Simulation summary

PBEsol on HSE06 geometries run on IGZO (space group P2/m, monoclinic), V_Zn defect, Ga and Zn ordered in rows, charge -1, spin 1/2, about Cs symmetry, nucleus: O with 1 Zn at 2.02 Å and 3 In at 2.15 to 2.19 Å, 2.71 Å from the atom with the most spin (remark: this charge is never the stable one; the sign means little, as η is near 1) finished: quadrupole coupling eQVzz/h of ¹⁷O = 0.61 MHz
DFT (r2SCAN) run on C54 TiSi2(001) with 8.3 H atoms per nm², deposited at random and annealed, mean of 2 samples, 157 Å² surface cell, with a the shortest axis and c the longest (remark: the bare face reconstructs in this cell) finished: mean Si-H bond length between added atoms and the substrate = 1.62 Å, mean Ti-H bond length between added atoms and the substrate = 1.90 Å